Simulation summary

Crystal & Space group & Method & Magnetic moment [Bohr magnetons per atom] \\
\hline
intermetallic GdCd₂ & P6/mmm, hexagonal & DFT-r2SCAN & 2.58 \\